Computed values

adsorbed CF3 on the hydroxylated (-111) surface of monoclinic HfO2, with 2.3 terminal and 2.3 bridging OH groups per nm², molecular adsorbate, areal density 0.76 nm⁻²
functional: RPBE-D3//r2SCAN+rVV10
remark: not checked against measurements; a bond of the surface opens
Ead (negative values indicate attraction to the surface): -0.51 eV

single hydrogen atom adsorbed on the clean β-Mo2N(001) surface, adsorbate surface density 0.69 × 10¹⁸ m⁻²
functional: r2SCAN+rVV10
remark: this method missed its lab check; the surface is metastable, as it has a lower form
Ead (negative values indicate attraction to the surface): -2.82 eV
binding energy relative to ½ H2 (negative = more stable than ½ H2): -0.49 eV

N2 adsorbed on Mo(110) precovered with 5.3 CN per nm², 1.12 nm² cell
functional: optB88-vdW//rev-vdW-DF2
remark: the same calculation in rev-vdW-DF2 missed its lab check on clean surfaces
adsorption energy, with more negative values meaning stronger binding: -0.59 eV
shift in adsorption energy vs. the clean surface (positive if weaker): 0.91 eV

HfCp2Me2 adsorbed on amorphous SiO2 with 4.1 F per nm², molecular adsorbate, areal density 0.69 nm⁻²
functional: r2SCAN+rVV10
remark: not checked against measurements; one small patch, and a learned potential made the glass; the surface is metastable, as it has a lower form
Ead (negative values indicate attraction to the surface): -0.69 eV

SiH2Cl2 adsorbed on hydroxylated α-Al2O3(0001) with 15.3 × 10¹⁴ bridging OH per cm², molecular adsorbate, areal density 0.73 nm⁻²
functional: RPA@PBEsol//r2SCAN+rVV10
remark: not checked against measurements; a bond of the surface opens
Ead (negative values indicate attraction to the surface): -0.19 eV

RuCp2 adsorbed on β-Si3N4(0001) with 6.0 F and 6.0 NH per nm², molecular adsorbate, areal density 0.67 nm⁻²
functional: RPA+rSE@PBEsol//r2SCAN+rVV10
remark: not checked against measurements
Ead (negative values indicate attraction to the surface): -0.48 eV

CH3F adsorbed on bare Rh(111), coverage 1.01 per nm², intact
functional: r2SCAN+rVV10
remark: this method missed its lab check
Ead (negative values indicate attraction to the surface): -0.38 eV

C6H6 surface species on a Mo3Si(110) slab with silicon termination
functional: r2SCAN+rVV10//rev-vdW-DF2
remark: the same calculation in rev-vdW-DF2 missed its lab check
adsorption energy, with more negative values meaning stronger binding: -0.58 eV
formation energy relative to CH4(g) and H2(g): 6.69 eV

adsorbed Si2Cl6 on amorphous InGaZnO4 at an OH coverage of 6.9 groups per nm², molecular adsorbate, areal density 0.86 nm⁻²
functional: HSE06-D3//r2SCAN+rVV10
remark: not checked against measurements; one small patch, and a learned potential made the glass; the surface is metastable, as it has a lower form; at best metastable, as a reacted form is lower in r2SCAN+rVV10; a bond of the surface opens
Ead (negative values indicate attraction to the surface): -1.70 eV

Ni(CH2CHCH2)2/Ni(111) adsorption system
functional: r2SCAN+rVV10//rev-vdW-DF2
remark: the same calculation in rev-vdW-DF2 missed its lab check
adsorption energy, with more negative values meaning stronger binding: -2.34 eV
formation energy (reference species: Ni(s), CH4(g), H2(g)): 5.72 eV

CH3Br adsorbate on the silicon-terminated (112) face of tetragonal-phase MoSi2
functional: optB88-vdW//rev-vdW-DF2
remark: the same calculation in rev-vdW-DF2 missed its lab check
adsorption energy, with more negative values meaning stronger binding: -0.47 eV
energy of formation from CH4(g), HBr(g) and H2(g): 0.26 eV

SiMe3(NHSiMe3) adsorbed on TiN(111), with a full layer of O in the places of the next N, molecular adsorbate, areal density 0.68 nm⁻²
functional: rev-vdW-DF2
remark: not checked against measurements; an idealized termination; a bond of the surface opens
Ead (negative values indicate attraction to the surface): -1.00 eV